Si(100)-(2×1), with one F on each dimer atom, etch step (*Si)SiF3 + F(g) → *Si• + SiF4(g) (F• breaking the last Si-Si back bond; once the site has reacted with 2 F2; Ge in place of one of the site's Si neighbours), 1.18 nm² cell | HSE06-D3(BJ)//r2SCAN+rVV10 (remark: not checked against measurements; its electronic state is in doubt) | energy of reaction from the isolated reactants to the adsorbed products, without desorption -4.55 eV | desorption energy of the product molecule 0.43 eV